Compound	Space group	System	Theory	Result
trigonal BaSi₂	P3̄m1	-	hybrid DFT (HSE06)	electronic density of states near the Fermi level (within about 0.2 eV) 0.203 states/eV per atom; ⟨vF⟩ 6.092 10⁵ m/s
Pd₂HfSr	P4/mmm	-	hybrid DFT (HSE06)	electronic density of states near the Fermi level (within about 0.2 eV) 0.498 states/eV per atom; ⟨vF⟩ 5.161 10⁵ m/s
V3S2	I4/mmm	at 3 GPa	DFT-LDA	electronic density of states near the Fermi level (within about 0.2 eV) 0.687 states/eV per atom
anti-CdI2-type Ta₂C	-	+0.8% (112̄0) biaxial strain	hybrid DFT (HSE06)	electronic density of states near the Fermi level (within about 0.2 eV) 0.206 states/eV per atom; strain energy 2.693 meV per atom; average of the two in-plane principal stresses (tension taken as positive) 4.111 GPa